| crystal | system | theory | remark | result |
|---|---|---|---|---|
| Rh(CH$_2$CHCHCH$_2$)* + O* → Rh* + CH$_2$CHCH(CH$_2$)O* on Rh(100) | - | harmonic transition-state theory on r2SCAN+rVV10//rev-vdW-DF2 | the same calculation in rev-vdW-DF2 missed its lab check on barriers; an earlier saddle may be higher | 200 °C forward rate constant per site at unit coverages, log10(k/s⁻¹) -7.9; 300 °C forward rate constant per site at unit coverages, log10(k/s⁻¹) -4.4; 400 °C forward rate constant per site at unit coverages, log10(k/s⁻¹) -2.0; 300 °C reverse rate constant per site at unit coverages, log10(k/s⁻¹) 3.5 |
| HCOOH(a) → CHOH(a) + O(a) on the Ru(10$\bar{1}$5) surface with a preadsorbed oxygen density of 8.9 atoms/nm² | cell cross-section 1.35 nm^2 | harmonic transition-state theory on optB88-vdW//rev-vdW-DF2 | the same calculation in rev-vdW-DF2 missed its lab check on clean surfaces' barriers; the barrier may be too high, as the path starts above the reactants' lowest state; the layer rearranges into a higher form than its reference, and a lower one may exist; the search may have missed a lower arrangement of the layer | log10(k$_1$/s⁻¹), forward step, T = 200 °C -3.4; log10(k$_1$/s⁻¹), forward step, T = 300 °C -0.7; log10(k$_1$/s⁻¹), forward step, T = 400 °C 1.2; base-10 logarithm of the reaction probability per incident gas molecule at 300 °C, if not blocked by the layer -9.0 |
| dissociation step *Ir(CO)$_3$ → *Ir(CO)$_2$ + *CO on the (100) facet of Ir | - | harmonic transition-state theory on rev-vdW-DF2 | this method missed its lab check on barriers | log10(k$_1$/s⁻¹), forward step, T = 200 °C 11.8; log10(k$_1$/s⁻¹), forward step, T = 300 °C 12.2; log10(k$_1$/s⁻¹), forward step, T = 400 °C 12.4; 300 °C reverse rate constant per site at unit coverages, log10(k/s⁻¹) 8.9 |
| reaction MoH2Cp2* + O* → MoH2(cyclo[CCHCHCHCH])(Cp)* + OH* on Mo(111) | - | harmonic transition-state theory on r2SCAN+rVV10//rev-vdW-DF2 | the same calculation in rev-vdW-DF2 missed its lab check on barriers; an adsorbate's ring lies on the surface, and has nearly left its metal; further bonds break past the saddle | 200 °C forward rate constant per site at unit coverages, log10(k/s⁻¹) 1.0; 300 °C forward rate constant per site at unit coverages, log10(k/s⁻¹) 3.1; 400 °C forward rate constant per site at unit coverages, log10(k/s⁻¹) 4.5; 300 °C reverse rate constant per site at unit coverages, log10(k/s⁻¹) 5.1 |
| the reaction CH3CHCH2* → CH2CHCH2* + H* on Al-terminated NiAl(100) | - | harmonic transition-state theory on RPBE//rev-vdW-DF2 | - | log10(k$_1$/s⁻¹), forward step, T = 200 °C 2.8; log10(k$_1$/s⁻¹), forward step, T = 300 °C 4.6; log10(k$_1$/s⁻¹), forward step, T = 400 °C 5.8; 300 °C reverse rate constant per site at unit coverages, log10(k/s⁻¹) 2.5; reactive sticking coefficient at 300 °C (log10) -4.4 |
| AlHI$_2$* → AlI$_2$* + H* on the Al-terminated D0₂₃ ZrAl$_3$(110) surface | - | harmonic transition-state theory on rev-vdW-DF2 | this method missed its lab check on barriers | log10(k$_1$/s⁻¹), forward step, T = 200 °C 10.4; log10(k$_1$/s⁻¹), forward step, T = 300 °C 11.0; log10(k$_1$/s⁻¹), forward step, T = 400 °C 11.4; 300 °C reverse rate constant per site at unit coverages, log10(k/s⁻¹) 11.7; reactive sticking coefficient at 300 °C (log10) 0.0 |
| reaction Ni(CH2CHCH2)(Cp)* → Ni(CH2CHCH2)* + (Cp)* on Ni-terminated δ-Ni2Si(100) (axes b < a < c) precovered with 5.7 CH3 per nm² | cell cross-section 1.05 nm^2 | harmonic transition-state theory on optB88-vdW//rev-vdW-DF2 | the same calculation in rev-vdW-DF2 missed its lab check on clean surfaces' barriers; the layer rearranges into a higher form than its reference, and a lower one may exist; no saddle, and the path may rise further; may be too fast, as any rise to the separated fragments isn't counted | log10(k$_1$/s⁻¹), forward step, T = 200 °C 5.4; log10(k$_1$/s⁻¹), forward step, T = 300 °C 6.7; log10(k$_1$/s⁻¹), forward step, T = 400 °C 7.6 |
| the reaction Ni(tmeda)* → Ni* + tmeda* on Ni/Si-terminated NiSi(010) (axes b < a < c) | tmeda: tetramethylethylenediamine | harmonic transition-state theory on RPBE//rev-vdW-DF2 | - | log10(k$_1$/s⁻¹), forward step, T = 200 °C 8.7; log10(k$_1$/s⁻¹), forward step, T = 300 °C 9.6; log10(k$_1$/s⁻¹), forward step, T = 400 °C 10.2; 300 °C reverse rate constant per site at unit coverages, log10(k/s⁻¹) 13.1 |
| the reaction Ru(dmbd)(CO)* → Ru(dmbd)* + CO* on Al/Ru-terminated RuAl(110) | dmbd: 2,3-dimethylbutadiene | harmonic transition-state theory on optB88-vdW//rev-vdW-DF2 | the same calculation in rev-vdW-DF2 missed its lab check on barriers | log10(k$_1$/s⁻¹), forward step, T = 200 °C 10.9; log10(k$_1$/s⁻¹), forward step, T = 300 °C 11.4; log10(k$_1$/s⁻¹), forward step, T = 400 °C 11.8; 300 °C reverse rate constant per site at unit coverages, log10(k/s⁻¹) 8.0 |